Calculated properties

r2SCAN+rVV10 run on Mg(PO2F2)2·2H2O (P-1, no. 2) finished: density = 2.43 g/cm³, energy above competing phases = 10 meV/atom, cohesive energy = 4.52 eV/atom
HSE06 run on Sb2C4O3 (P-3, no. 147) finished: computed band gap = 0.00 eV
r2SCAN+rVV10 run on RbAuSe (Cmcm, no. 63) finished: density = 6.40 g/cm³
BEEF-vdW against the same mixture run on SrZnF4 (I41/a), compare: mixture finished: energy in BEEF-vdW above the mixture of its competing phases = -16 meV per atom
r2SCAN+D4 run on P4N3Cl11 (P1, no. 1) finished: lattice energy = 130.4 kJ/mol
r2SCAN+rVV10 run on ZnGaSbTe (Cm, no. 8) finished: formation energy = -0.34 eV per atom
r2SCAN run on GdPd2Pb (Fm-3m) finished: formation energy = -0.70 eV per atom
r2SCAN run on La6Mn4P4O7 (Pccm, no. 49) finished: density = 5.53 g/cm³, energy above competing phases = 34 meV/atom, cohesive energy = 5.87 eV/atom
r2SCAN run on RbPt3B2 (P6/mmm, no. 191) finished: shear modulus = 59 GPa, Young's modulus = 160 GPa
r2SCAN run on Ag2V3PoS6 (P-62m, no. 189) finished: largest atomic moment = 0.88 μB, magnetisation = 0.00 T, lead of parallel spins over the best other order = -23 meV per magnetic atom
r2SCAN run on Na2CaHg3Bi3 (P6_3/mcm, no. 193) finished: density = 7.84 g/cm³, energy above competing phases = 84 meV/atom, cohesive energy = 1.69 eV/atom, states at Fermi level = 0.30 per eV per atom
r2SCAN run on HfZr2O6 (P2_1/c, no. 14) finished: formation energy = -3.69 eV per atom
r2SCAN run on SrAcCo2O6 (P4/mmm, no. 123) finished: formation energy = -2.25 eV per atom
r2SCAN run on LuTiSn (I4/mmm, no. 139) finished: volume = 23.2 Å³ per atom
r2SCAN+U run on Ca3WO6 (tricalcium tungstate) (R-3, no. 148) finished: computed least direct gap = 3.91 eV
r2SCAN run on (C4H8O2)(Br2) (C2/m, no. 12) finished: volume = 11.5 Å³ per atom
r2SCAN+D4 run on Bi3Ga2Te3Br9 (C2/m, no. 12), no spin finished: computed least direct gap = 1.35 eV
r2SCAN+rVV10 run on MnNiP (P4/mmm, no. 123) finished: density = 5.23 g/cm³, cohesive energy = 3.95 eV/atom, states at Fermi level = 0.52 per eV per atom
r2SCAN run on MnSb2 (manganese diantimonide) (I4/mcm, no. 140) finished: density = 7.42 g/cm³, cohesive energy = 2.77 eV/atom, states at Fermi level = 0.421 per eV per atom
HSE06 under pressure (with r2SCAN's cells and pressures) run on K2AgBi (Cmcm, no. 63) finished: HSE06 gap's slope with the logarithm of the volume = -3.48 eV, least direct HSE06 gap's slope with the logarithm of the volume = -3.22 eV
PBEsol+DMFT at 600 K, paramagnetic run on BaMnAsH (P4/nmm), double counting: following, kelvin: 600 finished: paramagnet's gap by DMFT = 1.1 eV, paramagnet's largest lasting local moment along one axis by DMFT = 4.6 μB, largest instantaneous local moment along one axis by DMFT = 4.64 μB
r2SCAN run on Li4CaP2 (R-3m) finished: formation energy = -0.97 eV per atom
r2SCAN run on V3Al (I4/m, no. 87) finished: volume = 14.2 Å³ per atom
r2SCAN run on Cs2CoS2 (Ibam) finished: density = 4.07 g/cm³, energy above competing phases = -52 meV/atom, cohesive energy = 3.45 eV/atom
r2SCAN run on EuPdGa2 (Cmcm, no. 63) finished: volume = 20.3 Å³ per atom
r2SCAN run on TlReO4 (thallium perrhenate) (I4_1/amd, no. 141) finished: energy above competing phases = 32 meV/atom
r2SCAN+rVV10 run on Sm3Mg2N5S2 (P4/nmm) finished: bulk modulus = 49 GPa
r2SCAN run on RhNbO4 (C2/m, no. 12) finished: density = 6.41 g/cm³, energy above competing phases = -13 meV/atom, cohesive energy = 5.94 eV/atom
r2SCAN run on Na2PtHg (Fm-3m, no. 225) finished: formation energy = -0.13 eV per atom
r2SCAN+rVV10 run on MnNbO4 (I4_1md, no. 109) finished: density = 5.31 g/cm³, energy above competing phases = -1 meV/atom, cohesive energy = 6.20 eV/atom; vs measured: MnNbO4 (rutile, P42/mnm): density 5.02 g/cm³ (293 K, pycnometry)
r2SCAN+rVV10 run on Cs2AgHgCl6 (P42/mnm) finished: spin polarisation of a current along its best direction = 0.0 %, largest altermagnetic splitting = 0.00 eV, mean altermagnetic splitting = 0.000 eV
r2SCAN run on NaMn3Nb4O12 (Im-3, no. 204) finished: largest atomic moment = 4.08 μB, magnetisation = 0.70 T, size of the spin polarisation at Fermi level = 18 %, lead of parallel spins over the best other order = 13 meV per magnetic atom